First-principles data

- Sn4Pt2Pd (Cm, #8): AM05 (remark: doubtful: it includes the strain energy of another functional's geometry) mixing energy relative to Pd3Sn4 and Pt3Sn4 in the C2/m structure -12.37 meV atom⁻¹